Within DFT (r2SCAN), monoclinic PbGe3O8 [P2/m] is found to have a ρ of 7.357 g/cm3, a mean nearest-neighbour (NN) spacing of 1.911 Å, a lattice parameter a of 4.516 Å, a lattice constant b of 2.989 Å, a c lattice constant of 9.249 Å and a conventional unit-cell parameter β of 90.28 °.
Cs2K3NaH4Cl2 [C2] was studied in DFT (r2SCAN), where its ρ equals 2.181 g/cm3, its mean nearest-neighbour (NN) spacing equals 2.716 Å, its lattice parameter a equals 6.878 Å, its lattice constant b equals 15.47 Å, its c lattice constant equals 6.882 Å and its conventional unit-cell parameter β equals 90.12 °.
tetragonal NbAuAl2 [P4/mmm] was studied in DFT (r2SCAN), where its ρ equals 8.738 g/cm3, its mean nearest-neighbour (NN) spacing equals 2.816 Å, its lattice parameter a equals 2.876 Å, its c lattice constant equals 7.900 Å and its ⟨dNN⟩ (Au site, 8-fold coordination) equals 2.797 Å.
cubic WZn7 [Fm-3m] was studied in DFT (r2SCAN), where its ρ equals 9.347 g/cm3, its mean nearest-neighbour (NN) spacing equals 2.721 Å, its lattice parameter a equals 7.696 Å and its ⟨dNN⟩ (W site, 12-fold coordination) equals 2.721 Å.
rhombohedral BaPdAgGa [R3m] was studied in DFT (r2SCAN), where its ρ equals 6.971 g/cm3, its mean nearest-neighbour (NN) spacing equals 2.817 Å, its lattice parameter a equals 4.510 Å, its c lattice constant equals 17.09 Å and its ⟨dNN⟩ (Ga site, 6-fold coordination) equals 2.663 Å.
Within DFT (r2SCAN), cubic HfCu3S4 [P-43m] is found to have a ρ of 4.875 g/cm3, a mean nearest-neighbour (NN) spacing of 2.381 Å, a lattice parameter a of 5.533 Å and a ⟨dNN⟩ (Hf site, 4-fold coordination) of 2.375 Å.
Within DFT (r2SCAN), trigonal Mg3N2 [P-3m1] is found to have a ρ of 2.946 g/cm3, a mean nearest-neighbour (NN) spacing of 2.118 Å, a lattice parameter a of 3.413 Å, a c lattice constant of 5.640 Å and an avg. 1NN shell distance (Mg site) of 2.226 Å. Experiment gives Mg3N2 (Ia-3) a density of 2.71 g/cm³ (specific gravity).
La2BiSb [P4/mmm] was studied in DFT (r2SCAN), where its ρ equals 6.992 g/cm3, its mean nearest-neighbour (NN) spacing equals 3.306 Å, its lattice parameter a equals 4.676 Å, its c lattice constant equals 6.611 Å and its ⟨dNN⟩ (Bi site, 6-fold coordination) equals 3.306 Å.
rhombohedral Ba3Mg3SbAs2H3 [R3] was studied in DFT (r2SCAN), where its ρ equals 4.439 g/cm3, its mean nearest-neighbour (NN) spacing equals 2.296 Å, its lattice parameter a equals 7.938 Å, its c lattice constant equals 15.62 Å, its mean separation ⟨d⟩ between arsenic and its 3 closest neighbors equals 2.632 Å and its mean separation ⟨d⟩ between antimony and its 3 closest neighbors equals 2.807 Å.
Within DFT (r2SCAN), A15 Ti3Ir [Pm-3n] is found to have a ρ of 8.944 g/cm3, a mean nearest-neighbour (NN) spacing of 2.572 Å, a lattice parameter a of 4.996 Å and a ⟨dNN⟩ (Ir site, 12-fold coordination) of 2.793 Å. Experiment gives it a = 5.008 Å (A15).
Within DFT (r2SCAN), orthorhombic Li2AgPSe2S2 [Fmm2] is found to have a ρ of 3.615 g/cm3, a mean nearest-neighbour (NN) spacing of 2.259 Å, a lattice parameter a of 8.091 Å, a lattice constant b of 8.198 Å, a c lattice constant of 10.38 Å and a mean shortest distance from S to any other atom of 2.058 Å.
Within DFT (r2SCAN), hexagonal Ti4C2SbTe [P-6m2] is found to have a ρ of 6.422 g/cm3, a mean nearest-neighbour (NN) spacing of 2.349 Å, a lattice parameter a of 3.299 Å, a c lattice constant of 12.75 Å and a ⟨dNN⟩ (Ti site, 3-fold coordination) of 2.181 Å.
Within DFT (r2SCAN), monoclinic TiMoNbC3 [C2] is found to have a ρ of 7.161 g/cm3, a mean nearest-neighbour (NN) spacing of 2.175 Å and a mean separation ⟨d⟩ between molybdenum and its 6 closest neighbors of 2.200 Å.
trigonal In4Al2As3Bi3 [P3m1] was studied in DFT (r2SCAN), where its ρ equals 6.059 g/cm3, its mean nearest-neighbour (NN) spacing equals 2.691 Å, its lattice parameter a equals 4.416 Å, its c lattice constant equals 22.15 Å and its ⟨dNN⟩ (Bi site, 4-fold coordination) equals 2.820 Å.
hexagonal CSi3 [P-6m2] was studied in DFT (r2SCAN), where its ρ equals 2.697 g/cm3, its mean nearest-neighbour (NN) spacing equals 2.028 Å, its lattice parameter a equals 3.421 Å, its c lattice constant equals 11.69 Å and its ⟨dNN⟩ (C site, 4-fold coordination) equals 2.019 Å.
hexagonal KBC [P-6m2] was studied in DFT (PBEsol), where its ρ equals 3.038 g/cm3, its mean nearest-neighbour (NN) spacing equals 2.043 Å, its lattice parameter a equals 2.845 Å, its c lattice constant equals 4.828 Å and its ⟨dNN⟩ (K site, 18-fold coordination) equals 2.895 Å.